In₂Ga₃AlP₆ in Cm, #8, at a pressure of 9 GPa by DFT-r2SCAN (remark: doubtful: the average over energy may be far from the value at the Fermi level itself, and can even change the other way) → near-Fermi-level density of states (DOS, window half-width ≈ 0.4 eV) 0.241 states/eV per atom
Ag₅NiSn₂ in Pm, #6 by DFT-PBE (remark: doubtful: it includes the strain energy of another functional's geometry) → formation energy per atom 0.04 eV per atom
willemite-II Si₃N₄ by revPBE+D3(BJ) (remark: doubtful: it includes the strain energy of another functional's geometry) → formation energy per atom -1.13 eV per atom; vs observed: Si3N4 (β, P63): formation enthalpy -827.8 kJ/mol
Heusler MnFe₂Si, ε_[111] = -2%, uniaxial by DFT-PBEsol → near-Fermi-level density of states (DOS, window half-width ≈ 0.2 eV) 0.992 states/eV per atom, mean Fermi speed 1.342 10⁵ m/s, spin polarization P close to the Fermi level 98.00 %, maximum spin magnetic moment on a single atom 2.363 μB, strain energy Es 6.297 meV atom⁻¹, σ_uniaxial (tensile > 0) -9.777 GPa
ordered Mg₀.₂₅Hg₀.₂₅Zn₀.₅Te in P4̄m2, #115, ε_[100] = -2.25%, uniaxial by DFT-r2SCAN → electron band mass 0.11 m₀
Tl₂CO in P3m1, #156 by DFT-r2SCAN → near-Fermi-level density of states (DOS, window half-width ≈ 0.2 eV) 0.209 states/eV per atom, mean Fermi speed 4.316 10⁵ m/s
ZrTaMo₂Se₈, two-dimensional crystal by DFT (LDA) → WF 5.76 eV
ordered In₀.₅Ga₀.₅Te in P6̄m2, #187 by vdW-DF-cx → calculated VBM–CBM gap 0.17 eV